Sn$_4$Cu$_4$Ti$_3$ (space group Immm) by r2SCAN meta-GGA -> electrons per atom (filled shells, Ti 3d) 2.9, band centre from the Fermi level (filled shells, Ti 3d) -1.56 eV, electrons per atom (filled shells, Cu 3d) 9.7, band centre from the Fermi level (filled shells, Cu 3d) -3.81 eV, electrons per atom (filled shells, Sn 5s) 1.4, band centre from the Fermi level (filled shells, Sn 5s) -8.42 eV
fcc Sm by r2SCAN meta-GGA -> electrons per atom (filled shells, Sm 5d) 2.2, band centre from the Fermi level (filled shells, Sm 5d) -0.92 eV
NiCoY$_2$Ge$_4$ (space group Amm2) by r2SCAN meta-GGA -> electrons per atom (filled shells, Y 4d) 2.2, band centre from the Fermi level (filled shells, Y 4d) -2.80 eV, electrons per atom (filled shells, Co 3d) 8.0, band centre from the Fermi level (filled shells, Co 3d) -1.68 eV, electrons per atom (filled shells, Ni 3d) 8.9, band centre from the Fermi level (filled shells, Ni 3d) -2.43 eV
CaY2RhO6 (space group P21/c) by r2SCAN meta-GGA -> electrons per atom (filled shells, Y 4d) 1.2, band centre from the valence band top (filled shells, Y 4d) -3.70 eV, electrons per atom (filled shells, Rh 4d) 6.9, band centre from the valence band top (filled shells, Rh 4d) -3.43 eV, electrons per atom (filled shells, O 2p) 5.0, band centre from the valence band top (filled shells, O 2p) -3.24 eV
C$_{15}$H$_{24}$CrN$_3$ (space group R3) by r²SCAN+rVV10 -> electrons per atom (filled shells, C 2p) 3.0, band centre from the valence band top (filled shells, C 2p) -4.49 eV
Tl$_2$LiSbO$_6$ (space group R3) by r2SCAN meta-GGA -> electrons per atom (filled shells, Tl 6s) 0.8, band centre from the valence band top (filled shells, Tl 6s) -5.02 eV, electrons per atom (filled shells, Tl 6p) 0.7, band centre from the valence band top (filled shells, Tl 6p) -2.66 eV, electrons per atom (filled shells, Sb 5s) 0.7, band centre from the valence band top (filled shells, Sb 5s) -7.24 eV
KRbGeBr$_4$ (space group I4mm) by r²SCAN+rVV10 -> electrons per atom (filled shells, Ge 4p) 1.7, electrons per atom (filled shells, Br 4p) 5.5, band centre from the valence band top (filled shells, Br 4p) -3.05 eV
Zr$_5$Si$_2$Te (space group I4/mcm) by r2SCAN meta-GGA -> electrons per atom (filled shells, Te 5p) 4.1, band centre from the Fermi level (filled shells, Te 5p) -4.87 eV
FeCoMg$_{30}$O$_{32}$ (space group P4/mmm) by r²SCAN+U -> electrons per atom (filled shells, Co 3d) 7.2, band centre from the valence band top (filled shells, Co 3d) -3.61 eV, electrons per atom (filled shells, Fe 3d) 6.2, band centre from the valence band top (filled shells, Fe 3d) -3.40 eV, electrons per atom (filled shells, O 2p) 5.5, band centre from the valence band top (filled shells, O 2p) -3.87 eV
AuFeO$_3$ (space group C2/m) by r²SCAN+U -> electrons per atom (filled shells, Fe 3d) 5.7, band centre from the valence band top (filled shells, Fe 3d) -6.02 eV, electrons per atom (filled shells, Au 5d) 8.8, band centre from the valence band top (filled shells, Au 5d) -4.43 eV, electrons per atom (filled shells, O 2p) 5.0, band centre from the valence band top (filled shells, O 2p) -3.52 eV
Ga$_7$NiBa$_2$ (space group P$\bar{4}$m2) by r2SCAN meta-GGA -> electrons per atom (filled shells, Ba 5p) 5.9, band centre from the Fermi level (filled shells, Ba 5p) -13.43 eV, electrons per atom (filled shells, Ni 3d) 8.9, band centre from the Fermi level (filled shells, Ni 3d) -1.33 eV, electrons per atom (filled shells, Ga 4s) 1.1, band centre from the Fermi level (filled shells, Ga 4s) -6.38 eV
ZrHf$_4$N$_4$ (space group I4/m) by r2SCAN meta-GGA -> electrons per atom (filled shells, Hf 5d) 2.5, band centre from the Fermi level (filled shells, Hf 5d) -3.96 eV, electrons per atom (filled shells, Zr 4d) 2.9, band centre from the Fermi level (filled shells, Zr 4d) -2.58 eV, electrons per atom (filled shells, N 2p) 4.1, band centre from the Fermi level (filled shells, N 2p) -5.65 eV
Ga$_4$V$_8$CN$_3$ (space group P$\bar{3}$m1) by r2SCAN meta-GGA -> electrons per atom (filled shells, V 3d) 3.8, band centre from the Fermi level (filled shells, V 3d) -2.62 eV, electrons per atom (filled shells, Ga 4s) 1.1, band centre from the Fermi level (filled shells, Ga 4s) -6.84 eV, electrons per atom (filled shells, Ga 4p) 2.3, band centre from the Fermi level (filled shells, Ga 4p) -3.70 eV
Sc$_3$Tl$_2$CsF$_{12}$ (space group R$\bar{3}$m) by r2SCAN meta-GGA -> electrons per atom (filled shells, Cs 5p) 5.9, band centre from the valence band top (filled shells, Cs 5p) -4.99 eV, electrons per atom (filled shells, Tl 6s) 1.9, band centre from the valence band top (filled shells, Tl 6s) -1.40 eV, electrons per atom (filled shells, Tl 6p) 0.4, band centre from the valence band top (filled shells, Tl 6p) -1.91 eV
SnBa$_6$Ge$_2$ (space group Immm) by r2SCAN meta-GGA -> electrons per atom (filled shells, Ba 5p) 6.0, band centre from the valence band top (filled shells, Ba 5p) -14.12 eV, electrons per atom (filled shells, Sn 5s) 1.8, band centre from the valence band top (filled shells, Sn 5s) -6.15 eV, electrons per atom (filled shells, Sn 5p) 4.3, band centre from the valence band top (filled shells, Sn 5p) -0.77 eV
Zr5Mn4Cu (space group P4/mmm) by r2SCAN meta-GGA -> electrons per atom (filled shells, Zr 4d) 3.3, band centre from the Fermi level (filled shells, Zr 4d) -1.81 eV, electrons per atom (filled shells, Mn 3d) 5.6, band centre from the Fermi level (filled shells, Mn 3d) -2.77 eV, electrons per atom (filled shells, Cu 3d) 9.6, band centre from the Fermi level (filled shells, Cu 3d) -3.48 eV
KLiBiF6 (space group P-31c) by r2SCAN meta-GGA -> electrons per atom (filled shells, F 2p) 5.6, band centre from the valence band top (filled shells, F 2p) -3.34 eV
GaCoPu (space group P$\bar{6}$2m) by r2SCAN meta-GGA -> electrons per atom (filled shells, Ga 4s) 1.0, band centre from the Fermi level (filled shells, Ga 4s) -6.61 eV, electrons per atom (filled shells, Ga 4p) 2.0, band centre from the Fermi level (filled shells, Ga 4p) -2.77 eV
Sn$_2$VTi$_3$N$_2$ (space group P3m1) by r2SCAN meta-GGA -> electrons per atom (filled shells, Sn 5p) 2.9, band centre from the Fermi level (filled shells, Sn 5p) -3.77 eV, electrons per atom (filled shells, N 2p) 4.1, band centre from the Fermi level (filled shells, N 2p) -5.79 eV
Ga$_4$Au$_4$Ag$_3$ (space group P$\bar{1}$) by r2SCAN meta-GGA -> electrons per atom (filled shells, Ag 4d) 9.8, band centre from the Fermi level (filled shells, Ag 4d) -4.88 eV, electrons per atom (filled shells, Au 5d) 9.6, band centre from the Fermi level (filled shells, Au 5d) -5.04 eV, electrons per atom (filled shells, Ga 4s) 1.3, band centre from the Fermi level (filled shells, Ga 4s) -6.34 eV
Ga$_2$IrRh$_4$Ni (space group P4/mmm) by r2SCAN meta-GGA -> electrons per atom (filled shells, Ga 4s) 1.2, band centre from the Fermi level (filled shells, Ga 4s) -7.57 eV, electrons per atom (filled shells, Ga 4p) 2.2, band centre from the Fermi level (filled shells, Ga 4p) -4.27 eV
SnSc$_4$GeN (space group Cmcm) by r2SCAN meta-GGA -> electrons per atom (filled shells, Ge 4s) 1.5, band centre from the Fermi level (filled shells, Ge 4s) -8.72 eV, electrons per atom (filled shells, Ge 4p) 3.5, band centre from the Fermi level (filled shells, Ge 4p) -2.40 eV, electrons per atom (filled shells, N 2p) 4.2, band centre from the Fermi level (filled shells, N 2p) -4.68 eV
Fe$_3$LaSi$_2$ (space group P6$_3$/mmc) by r2SCAN meta-GGA -> electrons per atom (filled shells, La 5d) 2.3, band centre from the Fermi level (filled shells, La 5d) -2.12 eV, electrons per atom (filled shells, La 4f) 0.2, band centre from the Fermi level (filled shells, La 4f) -1.59 eV, electrons per atom (filled shells, Fe 3d) 6.8, band centre from the Fermi level (filled shells, Fe 3d) -2.52 eV
VHf$_{10}$Sb$_5$ (space group I422) by r2SCAN meta-GGA -> electrons per atom (filled shells, Hf 5d) 3.2, band centre from the Fermi level (filled shells, Hf 5d) -1.98 eV, electrons per atom (filled shells, V 3d) 3.8, band centre from the Fermi level (filled shells, V 3d) -1.45 eV, electrons per atom (filled shells, Sb 5s) 1.4, band centre from the Fermi level (filled shells, Sb 5s) -10.64 eV
Hf3Mo2Ag (space group P4/mmm) by r2SCAN meta-GGA -> electrons per atom (filled shells, Hf 5d) 3.0, band centre from the Fermi level (filled shells, Hf 5d) -1.79 eV, electrons per atom (filled shells, Mo 4d) 5.4, band centre from the Fermi level (filled shells, Mo 4d) -1.56 eV, electrons per atom (filled shells, Ag 4d) 9.7, band centre from the Fermi level (filled shells, Ag 4d) -5.53 eV
PuF$_5$ (space group I4/m) by r²SCAN+rVV10 -> electrons per atom (filled shells, Pu 6d) 1.2, band centre from the valence band top (filled shells, Pu 6d) -3.86 eV, electrons per atom (filled shells, Pu 5f) 4.5, band centre from the valence band top (filled shells, Pu 5f) -1.48 eV, electrons per atom (filled shells, F 2p) 5.3, band centre from the valence band top (filled shells, F 2p) -2.96 eV
C$_9$H$_{12}$ClN$_3$O$_3$Zn (space group P$\bar{1}$) by r²SCAN+rVV10 -> electrons per atom (filled shells, N 2p) 3.6, band centre from the valence band top (filled shells, N 2p) -5.99 eV, electrons per atom (filled shells, H 1s) 0.6, band centre from the valence band top (filled shells, H 1s) -6.26 eV, electrons per atom (filled shells, Zn 3d) 10, band centre from the valence band top (filled shells, Zn 3d) -5.39 eV
BaAgAu4 (space group F-43m) by r2SCAN meta-GGA -> electrons per atom (filled shells, Ba 5p) 6.0, band centre from the Fermi level (filled shells, Ba 5p) -13.65 eV, electrons per atom (filled shells, Ag 4d) 9.9, band centre from the Fermi level (filled shells, Ag 4d) -4.57 eV, electrons per atom (filled shells, Au 5d) 9.8, band centre from the Fermi level (filled shells, Au 5d) -4.75 eV
CsRb2Ca2Cl7 (space group I4/mmm) by r²SCAN+rVV10 -> electrons per atom (filled shells, Cs 5p) 6.0, band centre from the valence band top (filled shells, Cs 5p) -5.97 eV, electrons per atom (filled shells, Rb 4p) 6.0, band centre from the valence band top (filled shells, Rb 4p) -8.57 eV, electrons per atom (filled shells, Cl 3p) 5.8, band centre from the valence band top (filled shells, Cl 3p) -0.97 eV
SnHfCuS$_3$ (space group Pmma) by r²SCAN+rVV10 -> electrons per atom (filled shells, S 3p) 4.7, band centre from the Fermi level (filled shells, S 3p) -4.48 eV
Ga$_6$Ir$_4$Ba (space group P$\bar{6}$m2) by r2SCAN meta-GGA -> electrons per atom (filled shells, Ga 4p) 2.0, band centre from the Fermi level (filled shells, Ga 4p) -3.89 eV
In$_4$P$_6$N$_{12}$S (space group Cm) by r2SCAN meta-GGA -> electrons per atom (filled shells, In 5s) 1.2, band centre from the valence band top (filled shells, In 5s) -4.49 eV, electrons per atom (filled shells, In 5p) 0.9, band centre from the valence band top (filled shells, In 5p) -4.89 eV, electrons per atom (filled shells, P 3p) 1.2, band centre from the valence band top (filled shells, P 3p) -8.77 eV